Calculated properties

At the r2SCAN level, 1L-NbOBr₂ in the NbOI₂-type phase (non-polar counterpart constrained to the polar unit cell, with +4% strain applied biaxially) (remark: not checked against measurements) shows a relative energy (polar phase set to zero) of 398.96 meV per 8-atom cell.